First-principles data

At the r2SCAN meta-GGA level, a Ga atom (bonded to 4 O; 2.79 Å from the defect) at interstitial H (charge -1; as a hydroxyl; nearest metals Zn at 2.5 Å, Zn at 2.6 Å, In at 2.6 Å, In at 2.8 Å and Ga at 2.8 Å) in amorphous indium gallium zinc oxide with an atomic ratio of In:Ga:Zn = 2:1:1 (remark: such values missed their lab check; a learned potential made the glass; metals trap two of the electrons, and in HSE06 such forms are almost never as stable as charge +1; includes a lasting rearrangement of the glass) shows a ⁷¹Ga QCC (C_Q) of 25.8 MHz and an electric field gradient asymmetry parameter of 0.40.
According to rev-vdW-DF2 on r²SCAN+rVV10 geometries, one HCl molecule in phosphosilicate glass with one P to eight Si (modelled as Si32P4O74) (at one cell's lowest site, centred 2.96 Å from the nearest atom of the undisturbed glass, closest contact H to O 1.76 Å) (remark: not checked against measurements; the glass is a bond-switching model; for the intact gas, which may also react with the glass) has an E_sol (vs. free gas, < 0 if bound) of -0.46 eV.
At the transition-state theory on rev-vdW-DF2//r²SCAN+rVV10 level, the reaction [C2H2N3]H* + HfCp(NMe2)3 → [C2H2N3]Hf(C5H5)(NMe2)2* + HNMe2 (HfCp(NMe2)3 = (cyclopentadienyl)tris(dimethylamido)hafnium) at a full inhibitor layer of 1,2,4-triazole (bound by triazole → C2H3N3*; 3.8 per nm²), less one molecule per cell, on bare Ru(0001) (1.57 nm² cell, gas at 10 Pa) (remark: not checked against measurements; an unconfirmed saddle; with estimated vibrations) shows an Arrhenius activation energy referenced to the adsorbed state at 250 °C of 0.26 eV, a log10 of the rate constant from the adsorbed state in s⁻¹ at 250 °C of 5.8, a log10 of the reverse rate constant in s⁻¹ at 250 °C of 7.1 and a log10 of the reaction probability at 250 °C of -4.3.
At the r²SCAN+rVV10 level, nitrogen substituted on the oxygen site at the 180° domain wall on (100) in ferroelectric Pca2_1 HfO₂ (with the tetragonal pattern reversed and the polar layers in register, charge -1, defect at (0.25, 0.75, 0.25) of the non-polar parent's cell, 3-fold O site, one defect per 51 Å² of wall) shows a distance from N to its nearest bonded neighbour at the lowest-energy domain-wall site of 2.00 Å, a net atomic charge of N from Bader analysis, most stable site at the DW of -1.72 e, a minimum N bond length in the lower-energy domain of 2.00 Å and a Bader charge of N in its preferred domain of -1.70 e.
At the B3LYP-D4/C-PCM level, the Ge(OH)₃-OGe(OH)₃ + 2 HF reaction (aqueous, Ge-O cleavage, GeO₂ cluster model) (3 further explicit waters, etchant at 1 mol/L, its parts already together, associative path) (remark: this method missed its lab check) shows a Gibbs energy change at 25 °C on going from the structure at the foot of the ωB97M-V barrier to the one at its top of 26.7 kJ/mol.
At the r²SCAN+rVV10 level, (001)-oriented polar orthorhombic Hf₀.₅Zr₀.₅O₂ (space group Pca2_1) between short-circuited (110)-oriented molybdenum electrodes (8 cation planes thick, ordered alloy, bcc Mo strained to fit the film, abrupt single-domain model, polarization counted from cubic fluorite, with 1/2 O removed and 1/2 F added for each outermost cation at its top interface, polarized away from the top interface) (remark: the same calculation in HSE06 missed its lab check) shows an n-type Schottky barrier with polarisation pointing away from the interface of 1.55 eV, an electron SBH at the interface on the head side of the polarization vector of 1.43 eV, a hole Schottky barrier height with polarization pointing away from the interface of 3.06 eV and a Schottky barrier for holes Φ_Bp (P toward the contact) of 3.18 eV.
According to r²SCAN-D4//ωB97X-D3(BJ), the reaction C₅F₁₂(g) + e⁻ → CF₃CFCF₂CF₂CF₃⁻(g) + F(g) (parent molecule: perfluoropentane) (remark: not checked against measurements) has a thermochemical reaction threshold ΔE(0 K) of 2.16 eV.
At the r²SCAN+rVV10 level, one Sr atom on free-standing graphene with a divacancy whose 4 rim atoms are replaced by O (where it lands) shows a Bader charge of Sr of 1.61 e, a Hirshfeld atomic spin moment, Sr of 0.00 Bohr magnetons, a total spin moment M_tot of 0 Bohr magnetons, a nearest-neighbor Sr–O distance of 2.27 Å and a nearest-neighbor Sr–C distance of 2.52 Å.